First-principles data

Formula & Case & Method & Remark & ¹¹⁵In quadrupolar coupling constant C_Q [MHz] \\
\hline
InGaZnO$_{4}$ (amorphous, quench rate = 3 K/ps) & In atom (bonded to 5 O; to 6 O without the defect; 2.69 Å from the defect) at an O vacancy holding one H (charge +1; as H on metal; the missing O was bonded to 3 In and 1 Zn; nearest metals Zn at 2.0 Å, In at 2.0 Å, In at 2.7 Å, In at 3.1 Å and Ga at 3.3 Å) & HSE06 on r2SCAN geometries & such values missed their lab check, which had only other elements; a learned potential made the glass & -136 \\